| crystal | symmetry | case | method | remark | result |
|---|---|---|---|---|---|
| IrPt intermetallic | R-3m | - | PBEsol | - | density of states within about 0.2 eV of the Fermi energy 1.324 states/eV per atom; mean Fermi speed 4.888 10⁵ m/s; shear modulus (VRH average) 146.2 GPa; polycrystalline Young's modulus (Hill) 383.5 GPa; second-order elastic constant C11 524.4 GPa; second-order elastic constant C12 267.3 GPa |
| ordered Mg0.5Zn0.5Se | R3m | -2.4% biaxial strain in the (0001) plane | r2SCAN | - | a 4.001 angstrom; lattice parameter c 20.49 angstrom; density ρ 4.342 g cm⁻³; mean NN distance 2.463 angstrom; shortest Mg nearest-neighbour distance 2.506 angstrom; maximum distance from Mg to its first-shell neighbors 2.571 angstrom |
| In2GaP2Sb | I-4m2 | - | r2SCAN | without LO-TO splitting | highest-frequency Γ mode without LO–TO splitting 317 cm-1 |
| MgCd2HgS4 | I-42m | - | B3LYP+SOC | - | calculated band gap 2.4 eV |